First-principles data

Within HSE, CaMgY<sub>4</sub>O<sub>8</sub> (Amm2, no. 38) (remark: doubtful: it includes the strain energy of another functional's geometry) is found to have an energy of mixing from CaY2O4 and MgY2O4 in the Cmcm structure of 3.288 meV/atom.